First-principles data

formula & case & method & remark & ⁷¹Ga quadrupolar coupling constant C_Q [MHz] \\
\hline
a-InGaZnO4 (cooling rate 3 K/ps) & Ga atom (bonded to 4 O at 1.83 to 1.88 Å) (the lower in coupling of 2 such), defect-free, melt-quenched sample 7 & r²SCAN with semicore states & such values missed their lab check; a learned potential made the glass & -6.4 \\